cubic PaUZn<sub>2</sub> (space group F-43m); PBE; density: 12.27 g/cc; ΔE vs. competing phases: 482 meV per atom; cohesive energy: 3.46 eV atom⁻¹; DOS at the Fermi level: 1.67 per eV per atom
tetragonal GaGe<sub>2</sub>Ti<sub>5</sub>Y<sub>2</sub> (space group I4/mmm); PBE; ΔE<sub>f</sub>: -0.54 eV atom⁻¹
tetragonal CaH<sub>5</sub>RhSr (space group P4/nmm); r2SCAN; mean atomic volume: 12.7 Å^3/atom
tetragonal BeCuLi (space group P4/nmm); r2SCAN; calculated electronic band gap: 0.00 eV
cubic Ba<sub>2</sub>O<sub>6</sub>ScU (space group Fm-3m); r2SCAN; density: 7.05 g/cc; ΔE vs. competing phases: -79 meV per atom; cohesive energy: 6.64 eV atom⁻¹
cubic S<sub>4</sub>SbTl<sub>3</sub> (space group I-43m); r²SCAN+rVV10; density: 6.36 g/cc; ΔE vs. competing phases: 27 meV per atom; cohesive energy: 3.13 eV atom⁻¹ [lab value: S4SbTl3 (P1): density = 6.45 g/cm³ (X-ray density, X-ray diffraction)]
tetragonal F<sub>6</sub>MgPdRb<sub>2</sub> (space group I4/mmm); r²SCAN+rVV10; total magnetic moment per atom: 0.00 μB/atom
cubic InPd<sub>2</sub>Sm (space group Fm-3m); PBE; mean atomic volume: 20.4 Å^3/atom
orthorhombic Co<sub>3</sub>Pt (space group Pmmn); r2SCAN; ΔE<sub>f</sub>: -0.10 eV atom⁻¹
triclinic barium zirconium selenide (space group P-1); r²SCAN+rVV10; density: 5.15 g/cc; ΔE vs. competing phases: 96 meV per atom; cohesive energy: 5.13 eV atom⁻¹
Ti2CoIrP2 (space group Pmc21); r2SCAN; density: 8.74 g/cc; cohesive energy: 5.80 eV atom⁻¹; DOS at the Fermi level: 0.14 per eV per atom
EuY3In4 (space group I4/mmm); r2SCAN; calculated electronic band gap: 0.00 eV
tetragonal Li<sub>5</sub>S<sub>3</sub> (space group I4/mmm); r2SCAN; calculated minimum direct band gap: 2.63 eV
Zr3Ga2 (space group P4/mbm); PBE; ΔE<sub>f</sub>: -0.55 eV atom⁻¹
orthorhombic Ca<sub>2</sub>HgIr<sub>2</sub> (space group Immm); r2SCAN; ΔE<sub>f</sub>: -0.42 eV atom⁻¹
cubic BIr<sub>6</sub>Ti<sub>2</sub> (space group Fm-3m); r2SCAN; ΔE<sub>f</sub>: -0.76 eV atom⁻¹